Computed values

AuVO2 in R-3m by DFT-r2SCAN => density of states within about 0.2 eV of the Fermi energy 0.436 states/eV per atom, mean Fermi speed 3.253 10⁵ m/s, DOS spin polarization near E_F 85.48 %, maximum local spin moment 0.872 μB
BaSrRuO₄ in No. 107 by DFT-r2SCAN => density of states within about 0.2 eV of the Fermi energy 0.521 states/eV per atom
NiAs-type molybdenum mononitride in No. 194, (112̄0) in-plane biaxial strain of +2.25% by rSCAN => density of states within about 0.2 eV of the Fermi energy 0.505 states/eV per atom, mean Fermi speed 6.648 10⁵ m/s
CoV₂ in No. 225 by DFT-r2SCAN => density of states within about 0.2 eV of the Fermi energy 1.523 states/eV per atom, mean Fermi speed 2.457 10⁵ m/s
Y₂GaSn₂As in No. 38, -2.4% axial strain along [100] at fixed cross-section by DFT-PBE => density of states within about 0.2 eV of the Fermi energy 0.376 states/eV per atom, uniaxial tensile stress (negative in compression) -3.370 GPa
Sb₂Al₃As₅ in No. 160 by DFT-PBE => density of states within about 0.2 eV of the Fermi energy 0.312 states/eV per atom
Sr2AuSbS4 in Pmmm, at 1.5 GPa by DFT-PBEsol => density of states within about 0.2 eV of the Fermi energy 0.108 states/eV per atom
Ag₂CuSn in No. 11, [001] axis strained uniaxially by -0.5% by LDA (VWN) => density of states within about 0.2 eV of the Fermi energy 0.251 states/eV per atom
TiWAl4 in Amm2, -1% uniaxial strain along [001] by RPBE => density of states within about 0.2 eV of the Fermi energy 0.585 states/eV per atom
ZrNbCN in No. 160 by rSCAN => density of states within about 0.2 eV of the Fermi energy 0.325 states/eV per atom, mean Fermi speed 6.685 10⁵ m/s
ordered W₀.₅Mo₀.₅N in No. 164 by DFT-r2SCAN => density of states within about 0.2 eV of the Fermi energy 0.435 states/eV per atom, mean Fermi speed 7.474 10⁵ m/s
copper monoxide (CuO), atomically thin sheet by MS2 => density of states within about 0.2 eV of the Fermi energy 0.407 states/eV per atom
Mn₃Fe₃Ga₂ in No. 38, (010) in-plane biaxial strain of +3% by DFT (LDA) => density of states within about 0.2 eV of the Fermi energy 1.112 states/eV per atom, DOS spin polarization near E_F 29.25 %, maximum local spin moment 1.710 μB
Pd2GeSi in P4/mmm by WC => density of states within about 0.2 eV of the Fermi energy 0.500 states/eV per atom, mean Fermi speed 6.351 10⁵ m/s
ZrTa2N3 in I4/mmm by optB88-vdW => density of states within about 0.2 eV of the Fermi energy 0.401 states/eV per atom
W2As3 in C2/m by rSCAN => density of states within about 0.2 eV of the Fermi energy 0.329 states/eV per atom
ordered VSn₀.₅Ge₀.₅ in No. 47, at 4 GPa by BLYP => density of states within about 0.2 eV of the Fermi energy 0.833 states/eV per atom, mean Fermi speed 3.617 10⁵ m/s
Pd₃Ag₃Sn₂ in No. 25, under biaxial strain of -2.4% in the (100) plane, other dimensions fixed by DFT (LDA) => density of states within about 0.2 eV of the Fermi energy 0.394 states/eV per atom
MnP-type nickel monosilicide, under biaxial strain of +1.6% in the (001) plane, other dimensions fixed by DFT-PBE (remark: doubtful: the k-mesh, or the interpolation on it, may be too coarse) => density of states within about 0.2 eV of the Fermi energy 0.269 states/eV per atom
PdRuCo8 in P2/m, -1% biaxial strain in the (010) plane by DFT-PBEsol => density of states within about 0.2 eV of the Fermi energy 1.266 states/eV per atom, DOS spin polarization near E_F -37.74 %, maximum local spin moment 1.757 μB, energy relative to the unstrained structure 3.173 meV per atom, avg. in-plane stress (+ = tension) -4.427 GPa
Cd₂Si₂P₃I₃ in No. 8 by DFT (LDA) => density of states within about 0.2 eV of the Fermi energy 0.240 states/eV per atom
Co6PtNi in P4/mmm by DFT-PBEsol => density of states within about 0.2 eV of the Fermi energy 1.102 states/eV per atom, DOS spin polarization near E_F -69.87 %, maximum local spin moment 1.753 μB
TaVSe₅ in No. 6, constrained to the TaNbSe₅ lattice by DFT-PBE => density of states within about 0.2 eV of the Fermi energy 0.478 states/eV per atom, DOS spin polarization near E_F 53.55 %, maximum local spin moment 1.677 μB
palladium (Pd) by PBE+SOC => density of states within about 0.2 eV of the Fermi energy 2.054 states/eV per atom, mean Fermi speed 2.887 10⁵ m/s